Crystal; Space group; Functional; E_f [eV/atom]
HfGeSi2O8; Imm2; SevenNet-l3i5+D3(BJ) (machine-learned potential); -2.56
orthorhombic Nb2WGe6; C222, orthorhombic; PET-MAD-S 1.6 (machine-learned potential); -0.17